Calculated properties

scalar-relativistic Hartree-Fock gives an isolated pair of neutral Ga and Rh atoms (lowest electronic state found, head-on collision, by centre-of-mass energy) (remark: not checked against measurements) a turning-point distance for a collision energy of 3000 eV of 0.447 angstrom.